MgCd₂Sn₂Se₅ (No. 8), V_{Se}[0] (next to 3 Cd and 3 Mg), simulation box of 30 atoms | vdW-DF | density of states within about 0.4 eV of the Fermi level: 0.040 states/eV per atom
Nb₃Ru₅B₂ (No. 127), Cl_{B}, 1 out of 8 | DFT-HSE06 | substitution energy: 6.18 eV
TiMnO4 (P21/c) | GW (G₀W₀@r2SCAN) | computed widest gap near the Fermi level: 2.023 eV | computed gap between filled and empty levels: 2.023 eV
MnFe₄Al₃ (No. 123) | DFT-PBEsol (remark: without LO-TO splitting) | highest zone-center phonon: 369 cm⁻¹
Ga2S2Te (Cc) | DFT-PBEsol | transverse speed of sound in a polycrystal: 2.020 km/s | elastic Debye temperature: 227.5 K
(100)-oriented Sc₃Pt₂Al surface (No. 71), 7.1 Å thick film | DFT-PBEsol | work function: 3.51 eV
SrY₂Al₉ (No. 166), Yᵢ[0], simulation box of 48 atoms | DFT-HSE06 | density of states within about 0.4 eV of the Fermi level: 0.389 states/eV per atom
ScAgP₂Se₆ (No. 163), nanosheet, 1L | rVV10 | cleavage energy: 0.35 J/m²
(100)-oriented ScSeS surface (No. 4), 7.4 Å thick film | DFT-HSE06 (remark: doubtful: the cells may differ in a second way, such as a distortion that only some of them made, so their differences needn't come from the stated change) | computed band gap: 2.13 eV
InGaAl₄Sb₆ (No. 8) | DFT (LDA) (remark: doubtful: it includes the strain energy of another functional's geometry) | formation energy: -0.13 eV per atom
Sr₂IrPt₃Ge₄ (No. 21), Ba_{Sr}, 1 out of 6 | DFT-PBEsol | density of states within about 0.4 eV of the Fermi level: 0.463 states/eV per atom
Pb₈Se₅Te₃ (No. 12), Sb_{Te} (site 1 of 2), 1 out of 9 | DFT-r2SCAN | substitution energy: 1.65 eV
CdZn₃Se₂Te₂ (No. 8) | DFT-PBEsol | lowest optical phonon at the zone centre (negative if imaginary): 36.68 cm⁻¹
(100)-oriented Zr₅Ru surface (No. 12), 10.2 Å thick film | DFT-HSE06 | work function: 3.30 eV
(11-20)-oriented DyCuSi surface (No. 194), 4.1 Å thick film | DFT-PBEsol | magnetic moment: 1.62 μB per atom
Cs₂BrClF₁₂ (No. 148) | DFT-PBEsol (remark: doubtful) | hole mass (harmonic mean over directions): 8.596 m_e
Ru₂B₃ (No. 194), Ag_{Ru}, 1 out of 16 | DFT-PBEsol | density of states within about 0.4 eV of the Fermi level: 0.234 states/eV per atom
MnPt2Ag (P4/mmm), neutral Pt-on-Ag antisite, 32-atom cell | DFT-HSE06 | density of states within about 0.4 eV of the Fermi level: 0.331 states/eV per atom | net spin moment of the cell: 0.000 μB | largest spin moment on one atom: 4.345 μB
(100)-oriented CaPdAgSi₂ surface (No. 119), 4.2 Å thick film | r2SCAN+D3(BJ) | surface energy: 1.31 J/m²
(010)-oriented ScNiGe surface (No. 62), 6.1 Å thick film | SCAN+rVV10 | work function: 4.34 eV
MgPd4As2 (P1) | DFT-HSE06 (remark: doubtful: the average over energy may be far from the value at the Fermi level itself, and can even change the other way) | density of states within about 0.4 eV of the Fermi level: 0.299 states/eV per atom
Hf2CN (P4/nmm), (110) surface, 11.4 Å film | AM05 (remark: doubtful: it includes the strain energy of another functional's geometry) | surface energy: 1.85 J/m²
La5AgZn4, (110) film, about 8 Å thick, with Cu for the outermost Ag | SOGGA | work function: 3.08 eV
(100)-oriented FeSb₂O₆ surface (No. 136), 7.0 Å thick film | DFT (LDA) (remark: doubtful) | spin polarisation near the Fermi level: -61.09 %
Sr₂FeNbO₆ (No. 14) | DFT-HSE06 (remark: not the ground state) | computed widest gap near the Fermi level: 2.771 eV | computed gap between filled and empty levels: 2.771 eV | largest spin moment on one atom: 4.189 μB; vs expt.: Sr2FeNbO6 (cubic double perovskite, Fm-3m): band gap = 2.06 eV
(11-20)-oriented YAlCO surface (No. 186), 8.6 Å thick film | MACE-MPA-0 (machine-learned potential) | surface energy: 1.55 J/m²
Co₂Pd (No. 189), V_{Pd}[0], 36-atom supercell, Pd-rich conditions | optPBE-vdW (remark: doubtful: it includes the strain energy of another functional's geometry) | formation energy: 1.28 eV
MgZnVO₄ (No. 74) | DFT-r2SCAN | magnetic moment: 0.14 μB per atom
Ba₂YSnO₆ (No. 225), F_{O}, 1 out of 18 | DFT-r2SCAN | lattice constant a: 8.535 Å | mean distance from the doped site to its 2 nearest neighbours: 2.274 Å | change in volume per atom: -0.266 %
(11-20)-oriented Ba₂RhNi surface (No. 160), 4.2 Å thick film | DFT-HSE06 | density of states within about 0.2 eV of the Fermi level: 0.499 states/eV per atom | spin polarisation near the Fermi level: -1.50 % | largest spin moment on one atom: 1.044 μB
Ti₂Al (No. 189) | DFT-HSE06 | computed band gap: 0.00 eV
HfZr₂Ag (No. 123) | DFT-r2SCAN | formation energy: -0.08 eV per atom